crystal; system; theory; remark; ΔE of ligand uptake [eV]
bare monoclinic ZrO2(-111); reaction Zr(acnac)2* + Hacnac(g) → Zr(acnac)3* + H* (on O) (acnac = 4-iminopent-2-en-2-olate) at a top Zr atom (originally bonded to 6 O), 1.33 nm² cell; RPBE//r²SCAN+rVV10; "not checked against measurements; a state may be metastable; crowded by its periodic images; the last uptake includes an O atom's return to its site"; 1.04
amorphous-phase ZrF4; reaction Zr* + PMe3(g) → Zr(PMe3)* at a top Zr atom (originally bonded to 6 F), 1.39 nm² supercell; rev-vdW-DF2//r²SCAN+rVV10; "not checked against measurements; one site of one small amorphous model"; -1.28